crystal; space group; system; functional; remark; result
bulk AlF3 crystal; R-3c; etch reaction AlF3(s) + 2 HCOOH(g) → AlF(HCOO)2(g) + 2 HF(g); HSE06-D3(BJ)//r²SCAN+rVV10; only r2SCAN+rVV10 has a lab check's verdict; overall reaction energy per removed atom 2.92 eV
the reaction AlCl2I* → AlClI* + Cl* on Al-terminated Al3Ta(110); -; -; optB88-vdW//rev-vdW-DF2; the same calculation in rev-vdW-DF2 missed its lab check; "activation energy from the adsorbed reactant 0.47 eV; apparent activation barrier, referenced to the gas-phase reactant -1.95 eV"
surface reaction CHCH2CH2C_ads → CCH2CH2C_ads + H_ads on single-crystal Ru(0001); -; -; r²SCAN+rVV10//rev-vdW-DF2; the same calculation in rev-vdW-DF2 missed its lab check; activation energy from the adsorbed reactant 0.11 eV
SiGe (F-43m) with B on 3.12% of the Ge sites (7.3×10²⁰ cm⁻³); -; ordered alloy, periodic array of neutral dopants, at the undoped r2SCAN lattice, no spin-orbit coupling; DFT-r2SCAN; the same calculation in HSE06 missed its lab check; calculated doping-induced band gap change between the host-like band edges -0.017 eV
gas-phase reaction Al(iBu)3 → Al(iBu)2 + iBu; -; -; a collision-limit estimate on ωB97M(2)//PBE0-D3(BJ); not checked against measurements; "log10 of an upper bound on the high-pressure rate constant in s⁻¹ at 200 °C -15.9; log10 of an upper bound on the high-pressure rate constant in s⁻¹ at 300 °C -9.3; log10 of an upper bound on the high-pressure rate constant in s⁻¹ at 400 °C -4.7"
amorphous Al2O3 with 7.2 OH/nm²; -; "reaction MoCl5 → MoCl4* + Cl* at a full inhibitor layer of acetic acid (bound by AcOH + OH* → C2H3O2* + H2O; 5.4 per nm²), less one molecule per cell,, 1.11 nm² cell, gas at 10 Pa"; transition-state theory on rev-vdW-DF2//r²SCAN+rVV10; "not checked against measurements; a structure isn't fully relaxed; from a constrained structure, not a true saddle; one patch of a glass that a learned potential made; the product can fall back, so it assumes a further step that takes 1 s; the reference layer relaxed to a lower form; the slab has a lower form; with estimated vibrations"; "log10(net TOF / s⁻¹) at 250 °C, without competing reactions -29.0; log10(net TOF / s⁻¹) at 400 °C, without competing reactions -25.6; log10(net TOF / s⁻¹) at 550 °C, without competing reactions -23.5"
gaseous Cu(dmap)2; -; name: bis(1-dimethylamino-2-propoxo)copper; ωB97M-V without VV10//ωB97X-D3(BJ); -; total dipole moment 0.24 D
SiHF3 adsorbed on Si-terminated C49-TiSi2(021) (axes a < c < b); -; -; r²SCAN+rVV10//rev-vdW-DF2; the same calculation in rev-vdW-DF2 missed its lab check; "binding energy to the surface (negative if bound) -0.23 eV; formation energy E_f with respect to gaseous HF, SiH4 and H2 -4.38 eV"
H2O2 adsorbed on hydroxylated monoclinic HfO2(-111), with 2.3 terminal OH, 2.3 bridging OH and 2.3 H2O per nm²; -; coverage 0.76 per nm², intact; RPBE-D3//r²SCAN+rVV10; not checked against measurements; ΔE_ads (negative means binding) -1.05 eV
Mo-substituted Σ5 (310)[001] STGB (Al site) of CsCl-type NiAl; -; 1.29 solute atoms per nm²; DFT-r2SCAN; -; "smallest distance between an molybdenum atom and any nickel atom 2.60 Å; smallest distance between an molybdenum atom and any aluminum atom 2.77 Å; solute-induced expansion normal to the boundary (relative to the clean boundary) 0.02 Å"
monoclinic (P21/c) HfO2 with Ce on 12.5% of the cation sites; -; clamped to the polar phase's (001) plane at 0% biaxial strain, in its own lowest orientation, one quasi-random Hf28Ce4O64 cell; r²SCAN+rVV10; -; "effective CN of Ce 6.7; mean bond length around Ce 2.250 Å; effective CN of Hf 6.7; mean bond length around Hf 2.131 Å; effective CN of O 3.4; mean bond length around O 2.142 Å"
non-crystalline InGaZnO4; -; "Zn atom (neighbours O at 1.88, 1.92, 2.06 and 2.08 Å; nearest metal Zn at 3.03 Å; 2.51 Å from the defect) at interstitial H (charge +1; as a hydroxyl; nearest metals Zn at 2.5 Å, Ga at 2.5 Å, In at 2.6 Å, In at 3.4 Å and In at 3.4 Å)"; LAK on r²SCAN geometries; "such values missed their lab check; a learned potential made the glass"; "⁶⁷Zn quadrupolar coupling constant C_Q -29.8 MHz; quadrupole asymmetry parameter η 0.56"